DFT results

Within LDA, tetragonal Pb₃CdSe₄ (I4/mmm) (at 4 GPa) is found to have a mean atomic volume of 24.8 A^3/atom.